First-principles data

The neutral Va_Ni defect (next to 3 Ga, 4 Ni, 3 Sc and 1 Ti) in hexagonal Ga₂Ni₄ScTi (#187) (32-atom cell, chemical potentials of the pure elements) was studied in MACE-MPA-0 (machine-learned potential), where its formation energy equals 1.38 eV.
Within HSE06, orthorhombic AlBiO₃ (001) (#54) (14.7 Å thick film) is found to have an ionization potential of 6.17 eV.